Simulation summary

We ran optB88-vdW//rev-vdW-DF2 on CH2CH2OH on C6H6-precovered Mo(110) (1.7 C6H6/nm²) (surface cell area 1.75 nm²) (remark: the same calculation in rev-vdW-DF2 missed its lab check on clean surfaces) and found that its formation energy (gas-phase references: CH4, H2O, H2) is 1.07 eV.